Compound & Space group & System & Method & Remark & Result \\
\hline
bare W(110) & - & reaction [C8H20NSi]* + HfCl4 → Cl* + [C8H20NSi]HfCl3* at a full inhibitor layer of butyl(dimethylamino)dimethylsilane (bound by SiMe2(nBu)(NMe2) → SiC8H20N* + ½ H2; 2.0 per nm²), less one molecule per cell,, 1.48 nm² cell, gas at 10 Pa & transition-state theory on optB88-vdW//r²SCAN+rVV10 & not checked against measurements; from a constrained structure, not a true saddle; with estimated vibrations & log10 of the rate constant from the adsorbed state in s⁻¹ at 250 °C 0.5 \\
180-degree domain wall lying in (100) in ferroelectric Pca21 HfO₂ & - & with the tetragonal pattern kept and the polar layers shifted by half a cell & r²SCAN+rVV10 & not checked against measurements & domain wall formation energy per unit area 478.7 mJ/m²; polarization discontinuity across the wall, O retained in its cation tetrahedron 108.0 μC/cm2; interfacial expansion normal to the DW 14 pm \\
ligand-dissociation step Ir(CF₃C(O)CC(CF₃)O)* ⟶ Ir* + CF₃C(O)CC(CF₃)O* at the Ir(211) surface & - & - & r²SCAN+rVV10//rev-vdW-DF2 & this method puts whole depositions too far uphill & reaction energy with each species adsorbed separately -0.06 eV \\
monoclinic IGZO (InGaZnO₄) & No. 10 & chromium dopant on a gallium site (CrGa), Ga and Zn ordered in rows, charge +1, spin 1, about Cs symmetry, nucleus: In with 6 O at 2.14 to 2.23 Å, 3.61 Å from the atom with the most spin, mean of 2 alike & DD-PBE0 on HSE06 geometries & the sign means little, as η is near 1 & quadrupolar coupling constant C_Q of ¹¹⁵In 150 MHz \\
hydrogenated amorphous silicon carbide (SiC:H) with 42% H (modelled as Si40C44H60) & - & reaction Si-CH3 + HF → Si-F + CH4 of one molecule with one Si-CH3 bond, lowest found in a search over such bonds & rev-vdW-DF2 on r²SCAN+rVV10 geometries & the same calculation in r2SCAN+rVV10 missed its lab check on reaction energies; the glass is a bond-switching model & reaction energy (relative to the gas-phase molecule and pristine glass, by-product in the gas phase, negative if exothermic) -1.72 eV \\
MoOCl₂ adsorbate on Mo(321) & - & - & optB88-vdW//rev-vdW-DF2 & the same calculation in rev-vdW-DF2 missed its lab check on binding energies; some starts fell apart, so it may be short-lived & ΔG of adsorption at 200 °C and a pressure of 10 Pa, harmonic adsorbate model -4.67 eV; ΔG of adsorption at 300 °C and a pressure of 10 Pa, harmonic adsorbate model -4.37 eV; ΔG of adsorption at 400 °C and a pressure of 10 Pa, harmonic adsorbate model -4.07 eV \\
perovskite BaTiO3 with 3 Sn for Ti in 8 formula units & - & one quasi-random cell, stress-free, space group Cm & r²SCAN+rVV10 & not checked against measurements & average bond length at the Ba sites 2.863 Å; minimum Ba bond distance d_min 2.787 Å; effective coordination number of Ba 11.9; maximum Ba displacement from the ideal position 0.09 Å; average bond length at the Sn sites 2.058 Å; minimum Sn bond distance d_min 2.024 Å \\
gaseous RuI4 & - & name: ruthenium tetraiodide & ωB97X-D3(BJ) & - & ZPVE 0.081 eV; harmonic frequency of the softest vibrational mode 46 cm⁻¹; maximum harmonic vibrational wavenumber 293 cm⁻¹ \\
w-CoO(0001) with a bridging OH density of 5.7 × 10¹⁴ cm⁻² (Co native oxide model) & - & reaction O-H* + HfCl4 → O-HfCl3* + HCl at a full inhibitor layer of butanethiol (bound by BuSH + OH* → C4H9S* + H2O; 5.7 per nm²), less one molecule per cell,, supercell area 1.40 nm², p_gas = 10 Pa & transition-state theory on HSE06-D3(BJ)//r²SCAN+rVV10 & not checked against measurements; from a constrained structure, not a true saddle; the top may be a constrained point on the way into the layer; with estimated vibrations & Arrhenius activation energy at 250 °C, relative to the adsorbed state 1.29 eV; log10 of the rate constant from the adsorbed state in s⁻¹ at 250 °C 0.0; log10 of the reactive sticking probability at 250 °C -6.6 \\
surface reaction Al(CH₃)₃Cl(ads) + RuCl(CO)₃(ads) → Ru(CH₃)Cl(CO)₃(ads) + Al(CH₃)₂Cl(ads) on Ru(0001) & - & - & RPBE//rev-vdW-DF2 & this method puts whole depositions too far uphill; a bond is so stretched that an adsorbate may be little more than its pieces & reaction energy with each species adsorbed separately 0.80 eV \\
interstitial O near the interface of amorphous HfO2 on amorphous InGaZn4O7 & - & 1.2 Å into the amorphous HfO2 from interface 1, bonded to 2 O at charge +2, bonded to 2 Hf + 1 Zn at charge -2 & r2SCAN & one site in one model; one charge is only metastable; the glass itself may hold the carrier; the defect moves or rebonds away from this site; its depth differs with its charge; the same calculation in HSE06 missed its lab check & E(+2/0) − E_V, with E_V of amorphous InGaZn₄O₇ 0.11 eV \\
gaseous GaCl(OH)2⁺ & - & doublet, cation of: chlorodihydroxogallium & ωB97X-D3(BJ) & - & lowest Hirshfeld spin population among the hydroxide ligands 0.01; maximum Hirshfeld spin population (α − β) of one coordinated OH group 0.96 \\
gas-phase dissociative electron attachment e⁻ + SnH2(NHMe2) → SnH(NHMe2) + H⁻ & - & - & CCSD(T)//ωB97X-D3(BJ) & not checked against measurements & 0 K thermochemical threshold energy 2.07 eV \\
nitrogen transfer from adsorbed CH₃C(CH)(CH₃)N to the Si-terminated (101̄1) surface of hexagonal MoSi₂ to form adsorbed CH₃C(CH)CH₃ & - & - & RPBE//rev-vdW-DF2 & - & activation energy from the adsorbed reactant 0.78 eV \\
amorphous SiO2 of ordinary density, built by bond switching & - & reaction Si-O + NH3 → Si-NH2 + H-O of one molecule with one Si-O bond, at one 1.63 Å bond picked for a low transition state, with the attacked Si bonded to 4 O, and the leaving O to 2 Si at an angle of 133° to the bond & r²SCAN+rVV10 & this method missed its lab check on reaction energies; the glass is a bond-switching model & E(product) − E(empty glass) − E(free molecule) -0.05 eV \\
gas-phase reaction FeCp2 + H2O → FeCp(OH) + CpH & - & - & transition-state theory on ωB97M-V//PBE0-D3(BJ) & not checked against measurements; unsure, as CCSD(T) disagrees; spin-contaminated; the products need a change of spin; the barrier from the reactants' complex may be much higher & log10 of the effective first-order rate constant in s⁻¹ for 100 Pa of coreactant at 200 °C -17.3; log10 of the effective first-order rate constant in s⁻¹ for 100 Pa of coreactant at 300 °C -13.5; log10 of the effective first-order rate constant in s⁻¹ for 100 Pa of coreactant at 400 °C -10.9 \\